Simulation summary

At the LAK level, an extra H atom at an interstitial site in an m-HfO2(010) stack between TiN(001) electrodes, O-enriched by 3.7 per nm² (at a distance of 5.6 Å from the surface atomic plane of the electrode at interface 1, within monoclinic HfO2, areal concentration 9.4×10¹³ cm⁻²) (remark: one site in one model; includes a wider rearrangement of the stack; only one void was searched; not checked against measurements) shows a formation energy at the electrode's Fermi level (against H2 molecules) of 0.95 eV.
At the r2SCAN level, substitutional H_O in an a-HfO2/a-SiO2 stack between TiN(001) electrodes with an O excess of 1.7 nm⁻² (10.9 Å from the electrode's outer plane at interface 1 (with the amorphous HfO2) and 1.3 Å from the boundary between the oxides, in the amorphous HfO2, at a site bonded to 3 Hf, 8.6×10¹³ per cm²) (remark: one site in one model; includes a wider rearrangement of the stack; a lone defect's would differ; not checked against measurements) shows a formation energy at the electrode's Fermi level (against H2 molecules and O2 molecules) of 6.09 eV.